Computed values

| compound | space group | case | method | remark | result |
|---|---|---|---|---|---|
| ZnMoF6 | C2/m | sheet, 1 layer | HSE06 | - | ionisation energy 7.76 eV |
| Cs2SnCl6 | P-3m1 | neutral Cs interstitial, 27-atom cell | r²SCAN | - | total spin magnetic moment of the cell 1 μ_B; maximum local spin moment 0.288 μ_B |
| YMoO₃ | Pnma | - | r²SCAN | not the ground state | average volume per atom 12.3 Å³/atom |
| Mg₄LaIr₂ | P4₂/mnm | (001) surface plane, 10.0 Å thick | r2SCAN+rVV10 | - | work function φ 3.67 eV |
| Co8NiAg | P3m1 | Pt substituting for Co (site 5 of 8), 12.5% Pt | OFR2 | - | density of states N(E) averaged over approximately E_F ± 0.4 eV 0.882 states/eV per atom; electron spin polarization in an energy window around E_F -64.27 %; total spin magnetic moment of the cell 13.26 μ_B; maximum local spin moment 1.889 μ_B |
| La₂CoAlO₆ | R3̄ | - | HISS | doubtful | hole conductivity effective mass (directional harmonic mean) 2.442 m₀ |
| Ta₂CN | Cmc2₁ | O substitutional on N, 1 out of 8 | PBEsol | - | density of states N(E) averaged over approximately E_F ± 0.4 eV 0.470 states/eV per atom |
| YSc₅Ni₂Zn₄ | C2/m | - | MACE-MPA-0 (machine-learned potential) | - | average volume per atom 18.4 Å³/atom |
| In₂TeS₄ | I4/m | (100) surface plane, 10.9 Å thick | HSE06 | - | computed energy band gap 2.36 eV |
| Ge₄S₂SeTe | R3m | neutral Se-on-Te antisite, 32-atom cell, chemical potentials of the pure elements | r²SCAN | - | ΔE_f -0.43 eV |
| ScPtNiGa | P63mc | (10-10) surface, 14.4 Å film | r²SCAN | - | mean nearest-neighbor separation 2.528 Å; film thickness measured between the outermost atomic centers 13.05 Å; shortest interatomic distance 2.385 Å |
| fcc Ir | - | Mo substitutional, 1 out of 27 | vdW-DF-cx | - | density of states N(E) averaged over approximately E_F ± 0.4 eV 0.838 states/eV per atom |
| YFeF₆ | Fm3̄m | (001) surface plane, 8.2 Å thick | HISS | - | computed energy band gap 6.13 eV |
| Ti3TaNb3C7 | R3m | - | PBEsol+DMFT | - | highest long-lived on-site d-electron moment in the paramagnetic (PM) phase 0.088 μ_B; maximum equal-time d-shell moment 1.657 μ_B |
| Hf₂ZrNi | P4/mmm | - | PBEsol | - | density of states N(E) averaged over approximately E_F ± 0.2 eV 0.810 states/eV per atom; avg. Fermi velocity v_F 3.302 10⁵ m/s; polycrystalline shear modulus in the Voigt-Reuss-Hill approximation 54.85 GPa; Hill Young's modulus E_H 143.9 GPa; elastic stiffness constant C11 218.9 GPa; elastic stiffness constant C12 74.67 GPa |
| Ta₂Mo₃CrN₆ | C2/m | - | PET-OMat-S (machine-learned potential) | - | polycrystalline shear modulus in the Voigt-Reuss-Hill approximation 198.4 GPa; Hill Young's modulus E_H 494.6 GPa; Hill-averaged Poisson ratio 0.247; speed of sound (longitudinal, polycrystalline) 7.388 km s⁻¹; polycrystalline shear wave velocity 4.284 km s⁻¹; Debye temperature Θ_D from the average sound velocity 655.7 K |
| Zr₄Co₇Ge₆ | Im3̄m | Mn substitutional on Zr, dopant: Mn, 12.5% | r²SCAN | - | mean dopant-site bond length (CN = 12) 2.737 Å |
| NiPd₃Cu₈Si₄ | Immm | - | PBEsol | - | average volume per atom 12.1 Å³/atom |
| W2RuSe4 | P-1 | (010) surface, 13.2 Å film | HSE06 | - | mean nearest-neighbor separation 2.498 Å; film thickness measured between the outermost atomic centers 11.67 Å; shortest interatomic distance 2.467 Å |
| La₂PTe | R3̄m | neutral P vacancy, 28-atom supercell | r2SCAN+SOC | - | density of states N(E) averaged over approximately E_F ± 0.4 eV 0.473 states/eV per atom |
| TiTa₄NbGe₃ | R3 | - | MS1 | - | density of states N(E) averaged over approximately E_F ± 0.4 eV 0.511 states/eV per atom |
| ordered RuGe₀.₅Sn₀.₅ | P4/mmm | (110) surface plane, 8.7 Å thick | HSE06 | - | density of states N(E) averaged over approximately E_F ± 0.2 eV 0.375 states/eV per atom |
| Sc₃Co₂Pd | P4/mmm | - | r²SCAN | - | lattice parameter a 3.196 Å; c-axis length 9.594 Å |
| Mg₄Ga₂N | I4₁/amd | (110) surface plane, 7.5 Å thick | r2SCAN+D4 | doubtful: it includes the strain energy of another functional's geometry | surface energy per unit area 1.36 J/m² |